At the ωB97X-D3(BJ) level, the gas-phase reaction Al(CH3)3 + cyclo[OSiH2OSiH2] → Al(OSiH2OSiH2CH3)(CH3)2 (second reactant: a molecular model of a siloxane ring of two Si; surface modeled: silica) shows an activation entropy at 298 K and 1 bar (from separated reactants, singlet path) of -175.7 J/(mol K) and a zero-point contribution to the activation enthalpy (from separated reactants, singlet path) of 9.6 kJ/mol.
At the HSE06 level, an O vacancy (charge +1; the missing O was bonded to 3 In; nearest metals In at 1.8 Å, In at 2.0 Å, In at 2.2 Å, In at 3.6 Å and In at 3.6 Å) in amorphous In-Zn oxide (In:Zn = 5:1) (remark: not checked against measurements; a learned potential made the glass) shows an energy relative to the mean of the two neighbouring charge states (positive if this form is never stable) of 0.65 eV.
According to RPBE//r2SCAN+rVV10, the reaction MoO2Cl* → MoO2* + Cl* (further dissociation; following MoO2Cl2 → MoO2Cl* + Cl*; the grafted Mo is bonded to four Co of the surface) on bare Co(0001) facet (0.84 nm² slab cell) (remark: not checked against measurements) has an activation barrier of 0.81 eV and a reverse barrier of 0.05 eV.
At the PBEsol level, Si substituting for Al at the Σ5 (210)[001] symmetric tilt grain boundary in CsCl-type NiAl (one solute atom per 0.73 nm²) (remark: not checked against measurements) shows a segregation energy from a substitutional site in bulk NiAl (negative if bound) (most stable site) of -0.24 eV.
At the LAK on r2SCAN geometries level, an In atom (bonded to 5 O; 3.15 Å from the defect) at interstitial H (charge +1; as a hydroxyl; nearest metals Ga at 2.5 Å, In at 2.7 Å, In at 2.8 Å, Ga at 3.1 Å and In at 3.1 Å) in amorphous InGaZnO4 (remark: such values missed their lab check, which had only other elements; a learned potential made the glass; the sign means little, as η is near 1) shows a quadrupole coupling C_Q of ¹¹⁵In of 240 MHz.
At the r2SCAN+rVV10//rev-vdW-DF2 level, Ru(CH<sub>2</sub>CHCHCH<sub>2</sub>)* → Ru* + CH<sub>2</sub>CHCHCH<sub>2</sub>* on the Ru(10-15) surface (remark: this method puts whole depositions too far uphill) shows a reaction energy (each species adsorbed separately) of -0.13 eV.
At the r2SCAN ΔSCF on r2SCAN+rVV10 geometries level, a C atom (bonded to 2 H and 2 C) of intact adsorbed Si(nPr)(OMe)3 on bare Cu(111) (coverage 0.67 per nm²) (remark: its lab check passed, but had no case like this) shows a core-level C 1s binding energy (from the Fermi level, calibrated to one measured line) of 284.95 eV.
According to r2SCAN+rVV10, GaCl<sub>3</sub> on the 0.25 ML fcc-O (2×2) precovered Ir(111) surface (molecular adsorption, coverage 0.98 nm⁻²) (remark: at best metastable, as a reacted form is lower in r2SCAN+rVV10) has a deformation energy of the surface of 0.25 eV, a deformation energy of the adsorbate of 0.63 eV, an interaction energy of the deformed adsorbate and surface of -2.79 eV, a nonlocal dispersion term of the adsorption energy of -0.52 eV, a zero-point energy change on adsorption of 0.02 eV and a highest harmonic wavenumber of the adsorbate of 451 cm-1.
At the r2SCAN+rVV10 level, a surface Si atom (bonded to N and 3 Si; 1.7 Å below the surface's top heavy atom; one of 4 alike) of Si(100)-(2×1) with one NH<sub>2</sub> and one H coadsorbed on each dimer in a non-alternating arrangement along the row shows a bond length Si-N of 1.74 Å, a shortest bond length Si-Si of 2.36 Å and a longest bond length Si-Si of 2.42 Å.
According to rev-vdW-DF2//r2SCAN+rVV10, the reaction Ru(chd)(CO)3 → Ru(chd)(CO)2* + CO* (Ru(chd)(CO)3 = tricarbonyl(1,3-cyclohexadiene)ruthenium) at a full inhibitor layer of acetic acid (bound by AcOH → C2H3O2* + ½ H2; 5.6 per nm²) on bare TiN(100) (1.78 nm² cell) (remark: not checked against measurements; from a constrained structure, not a true saddle; its electronic state is in doubt) has an activation barrier (from the adsorbed state) of 3.83 eV.
At the transition-state theory on rev-vdW-DF2//r2SCAN+rVV10 level, the reaction [C4H10O3P]* + Ru(PhEt)(Et-chd) → [C4H10O3P]Ru(PhEt)* + Et-chd (Ru(PhEt)(Et-chd) = (1-ethyl-1,4-cyclohexadiene)(ethylbenzene)ruthenium) at a full inhibitor layer of butylphosphonic acid (bound by BuPO3H2 + OH* → PC4H10O3* + H2O; 3.4 per nm²) on amorphous SiO2 with 4.1 OH per nm² (1.45 nm² cell, gas at 10 Pa) (remark: not checked against measurements; no saddle was found; one patch of a glass that a learned potential made; the products lie above the transition state; the slab has a lower form; with estimated vibrations) shows a log10 of the reaction probability per collision (250 °C) of -27.8.
According to HISS, a Si dangling bond back-bonded to two O atoms and one Si atom near the SiO<sub>2</sub>/Si<sub>0.75</sub>Ge<sub>0.25</sub>(110) interface (Si<sub>0.75</sub>Ge<sub>0.25</sub> strained to Si) (1.4 Å into the amorphous SiO2 from interface 1, total charge 0, reaction: Si• + H2O → Si-OH + H) (remark: one path at one site in one model; the released atom ends up bonded, not free; an end point may not be fully relaxed; the path dips below its start; not checked against measurements) has an energy of the initial state relative to the neutral dangling bond alone and H2O in the gas of -0.16 eV.